- rhombohedral BiScO3 in R3m, P = 5 GPa: PBEsol (remark: without LO-TO splitting) highest zone-center phonon frequency 644 cm-1